We ran LDA on cubic LiTaCoAl (F-43m) and found that its electron effective mass is 0.63 m₀.

We ran r²SCAN on orthorhombic BiSeCl (bismuth selenochloride) (Pnma) and found that its electron effective mass is 0.42 m₀.

When orthorhombic Ag₂SiTe₃ (Cmc2₁) is calculated with LDA, the electron effective mass is 0.07 m₀.

We ran PBEsol on orthorhombic RbTlTaSBr₅ (Imm2) and found that its electron effective mass is 0.98 m₀.

We ran r²SCAN on trigonal RbLiSnF₆ (P312) and found that its electron effective mass is 0.75 m₀.

When a sheet of Tl2ReBr6 (C2/m) (1 layer) is calculated with HSE06 (remark: not the ground state), the electron effective mass is 0.83 m₀.

When monoclinic Cs₂Cd₂OSe₂ (C2/m) is calculated with EV93, the electron effective mass is 0.28 m₀.

When tetragonal Cs₂PoCl₂Br₄ (I4/mmm) is calculated with HSE06, the electron effective mass is 0.56 m₀.

We ran MS2 on SiS2 (P42/nmc) and found that its electron effective mass is 0.40 m₀.

When a 2D form of triclinic CoSb₂O₃Br₂ (P-1) (2 ML) is calculated with r²SCAN (remark: not the ground state; doubtful), the electron effective mass is 2.85 m₀.

We ran PBEsol on monoclinic Al₂Ga₃P₂As₃ (Cm) (remark: doubtful: two programs disagree under PBEsol) and found that its electron effective mass is 0.35 m₀.

We ran r²SCAN on tetragonal NaAg₄Cl₅ (I4/mmm) and found that its electron effective mass is 0.31 m₀.

When a 2D form of monoclinic Pt₃SeS₅ (Cm) (1L nanosheet) is calculated with r2SCAN+rVV10 (remark: doubtful), the electron effective mass is 0.38 m₀.

We ran r2SCAN+rVV10 on trigonal CoPbO₆At (P312) and found that its electron effective mass is 0.85 m₀.

When tetragonal InGa₄P₂As₃ (I-4m2) is calculated with HISS, the electron effective mass is 0.09 m₀.

We ran SCAN+rVV10 on a 2D form of γ-indium monoselenide (2 ML) and found that its electron effective mass is 0.17 m₀.

We ran PBEsol on tetragonal Ba₈Sb₃AsH₄ (I4mm) and found that its electron effective mass is 0.19 m₀.

When tetragonal SrPbSe₂ (P4/mmm) is calculated with r²SCAN, the electron effective mass is 0.17 m₀.

When Li3VS3Se (R3m) is calculated with TASK, the electron effective mass is 2.64 m₀.

We ran vdW-DF3-opt1 on a 2D form of monoclinic Mo₃S₃SeTe₂ (Cm) (2 ML) (remark: doubtful) and found that its electron effective mass is 0.71 m₀.

When triclinic KNa₂YBrCl₅ (P1) is calculated with vdW-DF-C09 (remark: doubtful), the electron effective mass is 4.55 m₀.

When tetragonal NaAlI₄ (sodium tetraiodoaluminate) (I-4) is calculated with r2SCAN+rVV10, the electron effective mass is 0.45 m₀.

When orthorhombic BeSiAs₂ (Pmn2₁) is calculated with r²SCAN, the electron effective mass is 0.33 m₀.

We ran r2SCAN+rVV10 on a 2D form of monoclinic ZrTeS₄ (P2/m) (2 ML) (remark: doubtful) and found that its electron effective mass is 0.43 m₀.